MACE-MPA-0 (machine-learned potential) gives the (10-10) face of Nb<sub>2</sub>CrFe<sub>3</sub> (space group P6<sub>3</sub>/mmc, No. 194) (8.3-Å-thick slab) a surface energy of 2.48 J/m².

PBEsol predicts that Zr<sub>3</sub>SeS (space group Cmcm, No. 63) has a transverse speed of sound in a polycrystal of 2.944 km/s and an elastic Debye temperature of 359.2 K.